First-principles data

Cd2OSe (Cmc2_1) was studied in r2SCAN meta-GGA, where its interband ε2 (0.5 eV) equals 1.3, its interband ε2 (0.75 eV) equals 1.1, its interband ε2 (1 eV) equals 1.5, its interband ε2 (1.25 eV) equals 1.7, its interband ε2 (1.5 eV) equals 1.8 and its interband ε2 (2 eV) equals 1.9.

ZnNiSrGe2 (I-4m2) was studied in r2SCAN meta-GGA, where its volume equals 18.6 Å³ per atom.